Computed values

Within DFT-HSE06, an As dangling bond (backed by one Al, one Ga and one In) near the interface of Al2O3 on As-terminated In0.5Ga0.5As(001) (1.1 Å into the In0.5Ga0.5As from interface 1, the upper As-terminated (001) face of In0.5Ga0.5As against Al2O3, total charge 0, reaction: among the atoms of As• + NH3, a step that breaks As-As and N-H and forms As-H and As-N) (remark: one path at one site in one model; an end point may not be fully relaxed; not checked against measurements) is found to have an E_IS − E(DB⁰) − E(NH3, gas) of -0.25 eV and a formation energy of the final state from the neutral dangling bond and gas-phase NH3 of 0.49 eV.